Computed values

We ran r2SCAN meta-GGA on Ba2Ca2SiGeS8 (Pm) (remark: doubtful: the cell and its end members may not have kept one structure) and found that its mixing enthalpy with respect to P21/m BaCaGeS4 and P21/m BaCaSiS4 is 0.938 meV/atom.